Computed values

Within HSE06 hybrid DFT, V₃Cr₃Ge₂ [R32] (remark: doubtful: it includes the strain energy of another functional's geometry) is found to have an E_f of 0.04 eV/atom. Within PET-OMat-S (machine-learned potential), Ta₂NbW₂Mo₄ [C2/m] is found to have an E_f of -0.12 eV/atom. Within HSE06 hybrid DFT, K2PdS2 [Cmc21] is found to have an a of 3.621 Å, a cell parameter along the b axis of 11.62 Å and a unit-cell edge length c of 11.93 Å. AlGaGe2O7 [Cc] was studied in r2SCAN meta-GGA, where its mass per unit volume equals 4.528 g cm⁻³, its mean distance to the closest neighbouring atom equals 1.750 Å, its a equals 7.206 Å, its cell parameter along the b axis equals 7.888 Å, its unit-cell edge length c equals 9.792 Å and its lattice angle β of the conventional cell equals 111.1 °. Ru substituting for Ir in V6IrNi [Pm-3] (1 in 4) was studied in HSE06 hybrid DFT, where its density of states within about 0.4 eV of the Fermi energy equals 0.646 states/eV per atom. An ultrathin sheet of TiMoReS₆ [Cm] (1 layer) was studied in HSE06+D3(BJ), where its workfunction equals 5.59 eV. Within rev-vdW-DF2, Al substituting for Si (site 5 of 6) in Ti₃VSi₈ [C2] (1 in 24) is found to have a density of states within about 0.4 eV of the Fermi energy of 0.355 states/eV per atom. Within r2SCAN meta-GGA, Ni substituting for Co in CoAuSn₂ [P3̄m1] (1 in 9) is found to have a density of states within about 0.4 eV of the Fermi energy of 0.536 states/eV per atom.